* PaOs2 in Cmc21, no. 36: DFT (r2SCAN) net spin moment 0.00 μ_B/atom
* KVO2 in R-3m, no. 166, temperature: 300: Boltzmann equation in PET-OMat, on a structure that the potential relaxed and DFT didn't MLIP-BTE fraction of phonon thermal conductivity arising from intermode tunneling at 300 K 6.30 %, proportion of heat-carrying phonon scattering due to 4-phonon interactions at 300 K (Peierls-Boltzmann equation, machine-learning force field) 8.0 %, MFP below which phonons contribute 50% of κ_lat at 300 K (ML potential, BTE) 5.5 nm, lattice thermal conductivity along the a axis at 300 K from the Boltzmann transport equation with a machine learning interatomic potential 5.86 W/(m·K), phononic thermal conductivity κph parallel to the crystallographic b axis at 300 K from the BTE with a machine learning potential (MLP) 5.86 W/(m·K), phonon thermal conductivity along the c axis at 300 K from the BTE with an ML potential 4.58 W/(m·K)
* GdYH2O2 in I-42d, no. 122, temperature: 300: Boltzmann equation in r²SCAN average relative linewidth ⟨Γ/ω⟩ at 300 K from the r2SCAN phonon Boltzmann equation 1.31 %, proportion of κL due to wave-like phonon tunnelling at 300 K (Boltzmann equation, r2SCAN) 1.25 %
* (310) KNaAl2Te4 surface in P4/mcc, no. 124: r²SCAN+rVV10 γ_surf 0.38 J/m²
* Mn3FeAs2 in P4mm: DFT (r2SCAN) V/N 15.2 Å³/atom
* LiCu3Ge2O6 in C2/m, no. 12, temperature: 300: Boltzmann equation in r²SCAN directionally averaged lattice thermal conductivity κL at 300 K from the r2SCAN phonon BTE 21.59 W/(m·K), smallest principal value of the lattice thermal conductivity tensor at 300 K calculated with the r²SCAN functional 13.55 W/(m·K), ratio of the largest to the smallest principal lattice thermal conductivity at 300 K calculated with r2SCAN 2.8, mean relative phonon linewidth at 300 K (r2SCAN) 1.5 %, proportion of κL due to wave-like phonon tunnelling at 300 K (Boltzmann equation, r2SCAN) 1.00 %
* CuAuGaAlTe4 in I-4, temperature: 300: Boltzmann equation in r²SCAN directionally averaged lattice thermal conductivity κL at 300 K from the r2SCAN phonon BTE 1.42 W/(m·K), lattice contribution to the thermal conductivity along the least conducting axis at 300 K, calculated by solving the BTE with the r²SCAN functional 1.16 W/(m·K), highest-to-lowest directional ratio of lattice thermal conductivity κl at 300 K obtained by solving the BTE with r2SCAN force constants 1.34, average relative linewidth ⟨Γ/ω⟩ at 300 K from the r2SCAN phonon Boltzmann equation 3.63 %, proportion of κL due to wave-like phonon tunnelling at 300 K (Boltzmann equation, r2SCAN) 5.68 %
* LaPtAl3 in I4mm, no. 107: DFT (r2SCAN) mass density 6.75 g/cm³, decomposition energy (negative if stable) -17 meV atom⁻¹, cohesive energy 5.00 eV per atom, density of states at the Fermi level 0.48 per eV per atom
* Mn11Ge9N20 in I-4, no. 82: DFT (r2SCAN) maximum atomic magnetic moment μ_max 3.79 μB, spontaneous magnetization 0.07 T, FM stabilisation energy against the most favourable competing order -292 meV per magnetic atom
* Hg2GeSe4 in I-4, no. 82: a fit to the RPA's screening (on r²SCAN's bands) inverse screening radius 1.20 Å⁻¹
* W2Si3As3TeS3 in P-6, no. 174, temperature: 300: r²SCAN+rVV10 direction-averaged phonon thermal conductivity of the isotopically pure crystal at 300 K from the Boltzmann transport equation with r2SCAN 44.46 W/(m·K), r2SCAN BTE 4ph share of heat-carrying phonon scattering at T = 300 K 7.1 %, cutoff MFP giving half of the total lattice thermal conductivity at 300 K by the BTE with the r2SCAN meta-GGA 219.0 nm
* Si2TeS in P1, no. 1: hybrid DFT (HSE06) calculated smallest direct band-gap energy Eg,dir 1.16 eV
* Ag3NiCoMnO6 in C2: r²SCAN+U formation enthalpy -1.09 eV per atom
* Be15CrO16 in P-4m2, no. 115: r²SCAN+U shear modulus G 144 GPa, modulus of elasticity in tension 354 GPa
* HgAs2 in P41212, no. 92, temperature: 300: DFT (r2SCAN) lattice thermal conductivity along the c axis at 300 K (BTE, r2SCAN) 0.62 W/(m·K)
* β′-molybdenum trioxide in P21/c, no. 14, temperature: 300: r²SCAN+U r2SCAN+U Boltzmann-transport lattice thermal conductivity κl along the highest-κ direction at 300 K 7.78 W/(m·K), average lattice thermal conductivity of the isotopically pure crystal at 300 K (BTE, r2SCAN+U) 4.75 W/(m·K), Γ_4ph/Γ_total of heat-carrying phonons at 300 K (r2SCAN+U, BTE) 9.4 %, MFP above which phonons contribute half of κL at 300 K from the Boltzmann transport equation with r²SCAN+U 9.5 nm, r2SCAN+U phonon thermal conductivity in the a direction at 300 K from Boltzmann transport theory 7.78 W/(m·K), lattice thermal conductivity along the b axis at 300 K (BTE, r2SCAN+U) 3.30 W/(m·K)